Simulation summary

formula; system; functional; remark; result
bare Ru(0001); "reaction TiCl4 → TiCl3* + Cl* at a full inhibitor layer of bis(dimethylamino)dimethylsilane (bound by SiMe2(NMe2)2 → SiC6H17N2* + ½ H2; 1.9 per nm²), 1.57 nm² cell"; optB88-vdW//r2SCAN+rVV10; "not checked against measurements; the inhibitors move aside, over an unknown barrier; the top may be a constrained point on the way into the layer"; "E_TS relative to the separated reactants -0.62 eV; shift of the transition-state energy by the inhibitor, inhibited less uninhibited surface, each at its best site 2.05 eV"
bare tungsten(110); "reaction HfCp2Cl2 → HfC10H8Cl* + H* + H* + Cl* (in which further bonds part too; HfCp2Cl2 = dichlorobis(cyclopentadienyl)hafnium), slab cell with a surface area of 1.13 nm²"; optB88-vdW//r2SCAN+rVV10; "r2SCAN+rVV10 missed its lab check on barriers; other bonds change too; the saddle covers only part of the step; the saddle may be that of another motion"; "E_TS relative to the separated reactants -1.54 eV; maximum activation energy from any minimum along the reaction path 2.25 eV"
methylated amorphous SiO₂ with 2.8 Si-CH₃/nm² and 1.4 OH/nm² (model of SiOCH); "reaction Ru(tmm)(CO)3 → Ru(tmm)(CO)2* + CO (Ru(tmm)(CO)3 = tricarbonyl(trimethylenemethane)ruthenium) at a full inhibitor layer of butylphosphonic acid (bound by BuPO3H2 + OH* → PC4H10O3* + H2O; 0.7 per nm²), slab cell with a surface area of 1.45 nm²"; HSE06-D3(BJ)//r2SCAN+rVV10; "not checked against measurements; one patch of a glass that a learned potential made; the slab may have a lower form"; "E_TS relative to the separated reactants 1.24 eV; energy barrier with respect to the adsorbed state 1.90 eV; shift of the transition-state energy by the inhibitor, inhibited less uninhibited surface, each at its best site 0.08 eV; reaction energy to the adsorbed products, relative to the separated reactants 1.15 eV; reaction energy from the separated reactants to the separated products 1.35 eV"
a-Si₃N₄ with an areal density of 4.3 per nm² for NH₂ and 4.3 per nm² for NH; "reaction N-H* + HfCl4 → N-HfCl3* + HCl at a full inhibitor layer of trichloro(propyl)silane (bound by Si(nPr)Cl3 + H* → SiC3H7Cl2* + HCl; 2.6 per nm²), slab cell with a surface area of 1.16 nm²"; ωB97M-V//r2SCAN+rVV10; "not checked against measurements; an unconfirmed saddle; its edge-sharing tetrahedra may be unusually reactive; one patch of a glass that a learned potential made; the slab has a lower form"; "E_TS relative to the separated reactants 1.31 eV; energy barrier with respect to the adsorbed state 2.09 eV; shift of the transition-state energy by the inhibitor, inhibited less uninhibited surface, each at its best site 2.64 eV"